DFT results

compound & symmetry & method & magnetization M [μB per atom] \\
\hline
A15 Ta$_{3}$Sb & - & r2SCAN meta-GGA & 0.00 \\
orthorhombic Cr1 Na2 Te2 & Immm, orthorhombic & r2SCAN meta-GGA & 0.00 \\